DFT results

## TaMo (Cmmm, no. 65)
PBEsol results
volume: 16.4 Å³ per atom